Computed values

V2CO (No. 166)
functional: SevenNet-l3i5 (machine-learned potential)
cell volume per atom: 10.0 Å³/atom

NiCuAl2 (P4/mmm)
functional: PBE
cell volume per atom: 12.7 Å³/atom

WMoB4 (No. 160)
functional: PBEsol
cell volume per atom: 9.0 Å³/atom

InGaAs2 (No. 156)
functional: SevenNet-l3i5+D3(BJ) (machine-learned potential)
cell volume per atom: 25.7 Å³/atom